Crystal; System; Functional; Remark; Cartesian force constant of the bonded pair projected onto the bond axis [eV/Å²]; Share of the assigned vibration in the band [%]
a-SiO₂ terminated by OH at an areal density of 4.1 nm⁻²; "band of the Si-O stretch of OH bonded to Si (mixed with the bend of OH bonded to Si; motion of the slab's own bonds; the lower in wavenumber of 2 such; one mode per cell) at the reacting site before the step O-H* + (O)2MoCl3* → (O)3MoCl2* + HCl (earlier: MoCl5 binds at O-H and loses Cl as HCl, then the grafted group loses Cl as HCl to another O-H), 1.5 nm² cell"; r2SCAN+rVV10; "one small patch, and a learned potential made the glass; noisy force constants"; 26.2; 45